Simulation summary

Nb3N2 (niobium nitride) (space group R-3c, No. 167), neutral Nb vacancy (V_Nb), calculated in a cell of 40 atoms
functional: DFT (PBEsol)
DOS within ~0.4 eV of E_F: 0.388 states/eV per atom

Zr-Pt-Ni compound Zr2PtNi2 (space group P4/mbm, No. 127)
functional: r2SCAN meta-GGA
DOS within ~0.2 eV of E_F: 0.671 states/eV per atom

Ta-Co-Ni-Al compound Ta4CoNiAl6 (space group P2/m, No. 10)
functional: BEEF-vdW
volume: 15 Å³/atom

Hf2Nb2VC5 (hafnium niobium vanadium carbide) (space group R3m, No. 160), substitutional Mo impurity at the vanadium site (Mo_V), substituted fraction x = 1/4
functional: PET-OMat-S (machine-learned potential)
substitution energy E_sub: 0.6 eV

La2RhSe (lanthanum rhodium selenide) (space group R-3m, No. 166), (11-20) facet, t_film = 6.2 Å
functional: AM05
DOS within ~0.2 eV of E_F: 0.939 states/eV per atom

YSc4AlN6 (yttrium scandium aluminum nitride) (space group Pm, No. 6), neutral Sc vacancy (V_Sc) (site 2 of 4), 24-atom cell, μ_i = μ_i(pure element)
functional: MACE-MPA-0+D3(BJ) (machine-learned potential)
E_f: 9.0 eV

Ag4Mn3Te8 (silver manganese telluride) (space group R-3m, No. 166), substitutional Al impurity at the Mn site (Al_Mn), substituted fraction x = 1/6
functional: DFT-LDA
DOS within ~0.4 eV of E_F: 0.477 states/eV per atom
electron spin polarization in an energy window around E_F: 37.27 %
total spin moment m_s of the cell: 18 Bohr magnetons
largest atomic spin magnetic moment: 4.147 Bohr magnetons

WP4 (space group C2/c), Te substituting for P (next to 2 P and 2 W), 1 in 24
functional: DFT (PBEsol)
DOS within ~0.4 eV of E_F: 0.235 states/eV per atom